Calculated properties

formula, space group, functional, lowest optical phonon frequency at Γ (imaginary shown as negative) [cm⁻¹]
BiAs, R3m, PBEsol, 91.46
TiW, Cmmm, PET-OMAD-S (machine-learned potential), 131.7